Simulation summary

We ran r2SCAN+rVV10 on the (101) surface plane of lithium metaaluminate (LiAlO2) (Pnma) and found that its VBM depth below vacuum is 4.82 eV.

We ran r2SCAN on the (102) ZnBeO2 surface (I-42d) and found that its VBM depth below vacuum is 6.64 eV.